LAK predicts that hexagonal WSi2 [P6222] (remark: doubtful: it includes the strain energy of another functional's geometry) has an energy per atom referenced to the MoSi2-type structure of 74.01 meV atom⁻¹.